DFT results

Task: estimate the rVV10 result for PtAl6Si2 (space group P-62m).
Answer: calculated bandgap energy 0.00 eV

Task: estimate the PET-OMat-S (machine-learned potential) result for tetragonal Ir3 W2 Zn1 (space group P4/mmm).
Answer: ΔEf -0.30 eV/atom

Q: What does MACE-MPA-0+D3(BJ) (machine-learned potential) give for trigonal Be1 S4 Se2 Zn5 (space group P3m1)?
A: The Hill shear modulus is 32.31 GPa, the E_VRH is 85.21 GPa, the elastic modulus C11 is 123.5 GPa, the elastic modulus C12 is 62.93 GPa, the elastic modulus C13 is 45.89 GPa and the elastic modulus C33 is 149.1 GPa.

Task: estimate the HSE06 hybrid DFT result for LuMoO4Br (space group P-1).
Answer: lattice parameter along the a axis 5.961 Å, cell parameter along the b axis 6.569 Å, c 6.942 Å, density 5.667 g/cc, mean nearest-neighbour distance 1.977 Å and minimum first-shell coordination distance d_min of O 1.736 Å

Q: What does PET-OMat-S+D3(BJ) (machine-learned potential) give for InGa3N4 (space group P-4m2) (+2.25% uniaxial strain along [100])?
A: The cell volume per atom is 12.6 Å3/atom.

Task: estimate the r2SCAN meta-GGA result for tetragonal Pt2 Rh1 Sc1 (space group P4/mmm) (-1% [100] uniaxial strain) (remark: without LO-TO splitting).
Answer: highest Γ-point phonon frequency 240 1/cm

Q: What does HSE06 hybrid DFT give for tetragonal Cs1 Mg2 Rb1 Sb2 (space group P4mm)?
A: The calculated bandgap energy is 1.49 eV.

Q: What does r2SCAN meta-GGA give for rhombohedral Pb2 Pd1 Pt2 (space group R3̄m)?
A: The lowest zone-center optical phonon frequency (negative if imaginary) is 70.04 1/cm.

Q: What does SevenNet-l3i5 (machine-learned potential) give for tetragonal Al1 Mn1 Si1 (space group P4/nmm) (remark: doubtful: it relaxed to a cell whose proportions differ from the given one's by over 8%)?
A: The cell volume per atom is 14.0 Å3/atom.

Q: What does HSE06 hybrid DFT give for tetragonal SiO₂ (silicon(IV) oxide) (space group I4̄)?
A: The calculated bandgap energy is 7.47 eV.
When SiO2 (quartz, P3121) is measured, the band gap is 9.0 eV (approximate).

Q: What does DFT-LDA give for rhombohedral Mg5 S1 Se1 Te3 (space group R3m) (-1.6% [0001] uniaxial strain)?
A: The cell volume per atom is 29.1 Å3/atom.

Q: What does r2SCAN+rVV10 give for tetragonal Al5 Cu1 Nb1 Ti1 (space group P4/mmm)?
A: The N(E) within ~0.2 eV of EF is 0.683 states/eV per atom.

Task: estimate the TASK result for cubic Bi1 In4 Sb3 (space group P4̄3m).
Answer: calculated bandgap energy 0.00 eV

Task: estimate the HSE06 hybrid DFT result for tetragonal C1 Si3 (space group P4̄m2) (-0.8% isotropic strain within the (001) plane).
Answer: N(E) within ~0.2 eV of EF 0.088 states/eV per atom

Q: What does GGA-PBEsol give for tetragonal Al2 Mg1 Sr1 Zn1 (space group I4̄m2) (fixed SrMgZnGa₂ cell)?
A: The ρλ product along [001] is 10.94 10⁻¹⁶ Ω m².

Task: estimate the rVV10 result for monoclinic As1 Cr1 S4 (space group C2/m).
Answer: K0 45 GPa